Task: estimate the the study of a defect (r2SCAN+rVV10, along one configuration coordinate) result for N_O in titanium osmium oxide (TiOsO3) [R-3].
Answer: RT width of the acceptor PL band 0.30 eV and defect Huang-Rhys factor S 4.9

Task: estimate the the study of a defect (r2SCAN+rVV10, along one configuration coordinate) result for B_C in T2-MgAl2C2.
Answer: RT width of the acceptor PL band 0.40 eV and defect Huang-Rhys factor S 5.7

Q: What does the study of a defect (r2SCAN+rVV10, along one configuration coordinate) give for P_S in Hf3Zr3W4N6S8Br4F2 [P3]?
A: The RT width of the acceptor PL band is 0.19 eV.

Task: estimate the the study of a defect (r2SCAN+rVV10, along one configuration coordinate) result for Sb_Te in aluminum monotelluride [C2/m].
Answer: RT width of the acceptor PL band 0.22 eV and defect Huang-Rhys factor S 5.1